At the r²SCAN + SOC level, B2 RhGa (Pm-3m) (r2SCAN structure) shows a ballistic conductance per area (across the (001) plane) of 0.568 ×10¹⁵ S/m², a ballistic conductance per area (across the (110) plane) of 0.496 ×10¹⁵ S/m² and a ballistic conductance per area (across the (111) plane) of 0.512 ×10¹⁵ S/m².
At the r²SCAN + SOC level, Zr2Ni12P7 (No. 174) (r2SCAN-relaxed structure) shows a ballistic conductance per area (across the (0001) plane) of 0.254 ×10¹⁵ S/m², a ballistic conductance per area (across the (10-10) plane) of 0.139 ×10¹⁵ S/m², a ballistic conductance per area (across the (11-20) plane) of 0.138 ×10¹⁵ S/m² and a ballistic conductance per area (across the (10-11) plane) of 0.244 ×10¹⁵ S/m².
At the LAK level, LuAu4 (I4/m) (r2SCAN structure) shows a ballistic conductance per area (across the (001) plane) of 0.441 ×10¹⁵ S/m², a ballistic conductance per area (across the (100) plane) of 0.449 ×10¹⁵ S/m², a ballistic conductance per area (across the (110) plane) of 0.456 ×10¹⁵ S/m², a ballistic conductance per area (across the (101) plane) of 0.471 ×10¹⁵ S/m² and a ballistic conductance per area (across the (111) plane) of 0.476 ×10¹⁵ S/m².
According to PBEsol, CaAu2Si2 (No. 139) (r2SCAN-relaxed structure) has a ballistic conductance per area (across the (001) plane) of 0.558 ×10¹⁵ S/m², a ballistic conductance per area (across the (100) plane) of 0.485 ×10¹⁵ S/m², a ballistic conductance per area (across the (110) plane) of 0.475 ×10¹⁵ S/m², a ballistic conductance per area (across the (101) plane) of 0.494 ×10¹⁵ S/m² and a ballistic conductance per area (across the (111) plane) of 0.478 ×10¹⁵ S/m².
According to r2SCAN, La3Pt2 (No. 148) (r2SCAN-relaxed structure) has a ballistic conductance per area (across the (0001) plane) of 0.287 ×10¹⁵ S/m², a ballistic conductance per area (across the (10-10) plane) of 0.273 ×10¹⁵ S/m², a ballistic conductance per area (across the (11-20) plane) of 0.275 ×10¹⁵ S/m² and a ballistic conductance per area (across the (10-11) plane) of 0.273 ×10¹⁵ S/m².
According to PBEsol, Zr5Sn3P (No. 193) (r2SCAN-relaxed structure) has a ballistic conductance per area (across the (0001) plane) of 0.377 ×10¹⁵ S/m², a ballistic conductance per area (across the (10-10) plane) of 0.237 ×10¹⁵ S/m², a ballistic conductance per area (across the (11-20) plane) of 0.241 ×10¹⁵ S/m² and a ballistic conductance per area (across the (10-11) plane) of 0.342 ×10¹⁵ S/m².
According to PBEsol, Zr3NiO (Cmcm) (r2SCAN structure, axes a < c < b) has a ballistic conductance per area (across the (111) plane) of 0.542 ×10¹⁵ S/m².
According to r²SCAN + SOC, La2InSi2 (Pbam) (r2SCAN structure, axes c < a < b) has a ballistic conductance per area (across the (001) plane) of 0.338 ×10¹⁵ S/m², a ballistic conductance per area (across the (100) plane) of 0.146 ×10¹⁵ S/m², a ballistic conductance per area (across the (010) plane) of 0.177 ×10¹⁵ S/m², a ballistic conductance per area (across the (110) plane) of 0.153 ×10¹⁵ S/m², a ballistic conductance per area (across the (101) plane) of 0.299 ×10¹⁵ S/m² and a ballistic conductance per area (across the (011) plane) of 0.327 ×10¹⁵ S/m².
At the PBEsol level, SrCo2Al9 (No. 191) (r2SCAN-relaxed structure) shows a ballistic conductance per area (across the (0001) plane) of 0.269 ×10¹⁵ S/m², a ballistic conductance per area (across the (10-10) plane) of 0.192 ×10¹⁵ S/m², a ballistic conductance per area (across the (11-20) plane) of 0.188 ×10¹⁵ S/m² and a ballistic conductance per area (across the (10-11) plane) of 0.265 ×10¹⁵ S/m².
According to r²SCAN + SOC, CaGa4 (No. 139) (r2SCAN-relaxed structure) has a ballistic conductance per area (across the (001) plane) of 0.192 ×10¹⁵ S/m², a ballistic conductance per area (across the (100) plane) of 0.421 ×10¹⁵ S/m², a ballistic conductance per area (across the (110) plane) of 0.402 ×10¹⁵ S/m², a ballistic conductance per area (across the (101) plane) of 0.395 ×10¹⁵ S/m² and a ballistic conductance per area (across the (111) plane) of 0.389 ×10¹⁵ S/m².
According to r²SCAN + SOC, YPdIn (No. 189) (r2SCAN-relaxed structure) has a ballistic conductance per area (across the (0001) plane) of 0.568 ×10¹⁵ S/m², a ballistic conductance per area (across the (10-10) plane) of 0.317 ×10¹⁵ S/m², a ballistic conductance per area (across the (11-20) plane) of 0.320 ×10¹⁵ S/m² and a ballistic conductance per area (across the (10-11) plane) of 0.558 ×10¹⁵ S/m².
According to r²SCAN + SOC, ZrIrSn (P-62c) (r2SCAN structure) has a ballistic conductance per area (across the (0001) plane) of 0.244 ×10¹⁵ S/m², a ballistic conductance per area (across the (10-10) plane) of 0.110 ×10¹⁵ S/m², a ballistic conductance per area (across the (11-20) plane) of 0.112 ×10¹⁵ S/m² and a ballistic conductance per area (across the (10-11) plane) of 0.177 ×10¹⁵ S/m².